crystal	symmetry	functional	result
CsTl₂PbBr₅	Immm	r2SCAN+rVV10	heat of formation -1.18 eV per atom
Ti₂NiP₂	P6₃/mmc	r²SCAN	mean net atomic charge of Ti from Bader analysis 1.51 e; mean net atomic charge of Ni from Bader analysis -0.38 e; mean net atomic charge of P from Bader analysis -1.32 e
Ca₅Rh₂Au₂	Cmce	r²SCAN	absorptive part of the interband relative permittivity at 0.5 eV 56; absorptive part of the interband relative permittivity at 0.75 eV 44; absorptive part of the interband relative permittivity at 1 eV 35; absorptive part of the interband relative permittivity at 1.25 eV 23; absorptive part of the interband relative permittivity at 1.5 eV 16; absorptive part of the interband relative permittivity at 2 eV 13
Ba2Au4In3Bi	P-4m2	r²SCAN	mean net atomic charge of Ba from Bader analysis 1.35 e; mean net atomic charge of Au from Bader analysis -0.97 e; mean net atomic charge of In from Bader analysis 0.40 e; mean net atomic charge of Bi from Bader analysis 0.00 e
Sc2MgTiN	P4/mmm	r²SCAN	wavelength of the dip in reflectivity 480 nm; R_min at the reflectivity dip 40 %
Ba₂Rh₃PtSn₄	P4̄m2	r²SCAN	density 8.80 g/cm3
Na₂CeBr₆	P3̄1c	r2SCAN+rVV10	atomic volume 31.7 A^3/atom
CaScSi₂	Amm2	r²SCAN	mean net atomic charge of Ca from Bader analysis 1.29 e; mean net atomic charge of Sc from Bader analysis 1.46 e; mean net atomic charge of Si from Bader analysis -1.38 e
CaTiS3	P1	r²SCAN	bulk modulus B 36 GPa
KSr₂NpO₅	Immm	r2SCAN+U	heat of formation -2.98 eV per atom
Y₂MgPdO₆	P2₁/c	HSE06	computed band gap 3.48 eV
K₄Y₃USe₈	R3̄m	r2SCAN+rVV10 shifted to the HSE06 gap	n(0) 2.42; ε∞ 5.87; refractive index at 589 nm 2.22; optical birefringence (λ → ∞) 0.380; Δn at 589 nm 0.017; direct absorption edge (α = 1 μm⁻¹) 1.10 eV